Calculated properties

According to PBE, InAlO3 (R3c) has an average electron effective mass of 0.27 mₑ.
At the PET-OMAD-S (machine-learned potential) level, the GaAlPSb(11-20) surface (P3m1) (4.1 Å film) shows a surface energy of 0.49 J m-2.
According to GLLB-SC, HfZrSe4 (C2/m) (remark: doubtful) has an average electron effective mass of 0.47 mₑ.
At the r²SCAN level, SnGe2Si7 (P1) shows a unit-cell edge length a of 3.952 angstrom, a unit cell dimension b of 5.598 angstrom, a unit cell dimension c of 10.46 angstrom, a ρ_calc of 3.496 g/cm³, an average nearest-neighbor distance of 2.381 angstrom and a mean bond length at the Sn site for 4-fold coordination of 2.560 angstrom.
According to PBEsol, vanadium incorporated on the Nb sublattice in TaNbC2 (R-3m) (1 in 7) has a DOS within ~0.4 eV of EF of 0.350 states/eV per atom.
According to LDA, P incorporated on the S sublattice (site 1 of 3) in TaWS3Se (P3m1) (8.33% P) has a DOS within ~0.4 eV of EF of 0.360 states/eV per atom.
According to PBE, Pb5S4Se (C2/m) has a unit-cell edge length a of 14.18 angstrom, a unit cell dimension b of 4.277 angstrom, a unit cell dimension c of 10.48 angstrom, a ρ_calc of 7.459 g/cm³, an average nearest-neighbor distance of 3.005 angstrom and an angle β between the conventional lattice vectors a and c of 119.5 °.
According to vdW-DF-C09, Sc incorporated on the Zr sublattice in cubic Laves phase ZrV2 (1 in 8) (remark: doubtful: it includes the strain energy of another functional's geometry) has a ΔE_sub of 0.85 eV.
According to PBE0@PBE, a freestanding sheet of SnGeSeS has an electron affinity χ of 3.59 eV.
At the LDA level, the CaPtGa(010) surface (Pnma) (6.6 Å film) shows an E_vac − EF of 3.21 eV.
According to PBEsol, the SnGeO4(100) surface (P-42_1m) (9.2 Å film) has a valence band maximum below the vacuum level of 7.97 eV.
At the PBE+D3(BJ) level, In2SeS (P3m1) shows a computed band-gap energy of 0.51 eV.
According to WC, a neutral Pd monovacancy in Ag3Pd (Pm-3m) (32-atom cell) has a DOS within ~0.4 eV of EF of 0.293 states/eV per atom.
According to LAK, a neutral O monovacancy in RbKSn2O3 (R-3m) (under +1% of biaxial strain in the (0001) plane (on the ordered crystal's own axes), 28-atom cell, from the pure elements) (remark: doubtful: it includes the strain energy of another functional's geometry) has a formation energy E_f of 4.53 eV.
According to PW91, the SnSiO4(010) surface (Cmmm) (12.8 Å film) (remark: doubtful: it includes the strain energy of another functional's geometry) has a surface energy of 1.05 J m-2.
According to r²SCAN+rVV10, the (11-20) surface of Pb4SnSe3Te2 (R3m) (6.7 Å film) (remark: doubtful: it includes the strain energy of another functional's geometry) has a surface energy of 0.53 J m-2.